Computed values

## orthorhombic ordered Sb2Te0.5Se2.5 (Pmn21), start: r²SCAN, carriers: electrons
G0W0@r2SCAN, with spin-orbit coupling where it matters, averaged at 300 K, over all directions results
average electron effective mass (G0W0): 0.38 m_0

## trigonal SrC2 (strontium dicarbide) (P3121), start: r²SCAN, carriers: electrons
G0W0@r2SCAN, with spin-orbit coupling where it matters, averaged at 300 K, over all directions results
average electron effective mass (G0W0): 0.56 m_0

## monoclinic Ca1 Hf1 Se6 Y2 (C2/m), start: r²SCAN, carriers: electrons
G0W0@r2SCAN, with spin-orbit coupling where it matters, averaged at 300 K, over all directions results
average electron effective mass (G0W0): 0.68 m_0